{"formula": "CrMn2Ni", "sg": "P4/mmm, tetragonal", "case": "under uniaxial strain of -0.75% in the [100] direction", "xc": "DFT-PBEsol", "remark": "doubtful; without LO-TO splitting", "highest phonon wavenumber at q = 0 (without LO–TO splitting) [cm^-1]": 291}
{"formula": "ordered CuGaS0.5Te1.5", "sg": "C2, monoclinic", "xc": "DFT-r2SCAN", "harmonic average of the effective mass of holes over crystal directions [m0]": 0.243}